DD-RSH-CAM run on TaBaSbO₆ (P312) finished: calculated Eg (direct) = 5.987 eV, median energy of optical excitations = 12.48 eV
rVV10 run on SnNbTeS₂Se (Cm) finished: mean atomic volume = 27.2 Å3/atom
r2SCAN run on Al3B2P5 (I-4m2), on the lattice of Al3B2As5 finished: calculated electronic band gap = 1.16 eV
r2SCAN+rVV10 run on Pb₅Se₂I₆ (C2/m) finished: CBM effective mass = 0.45 m₀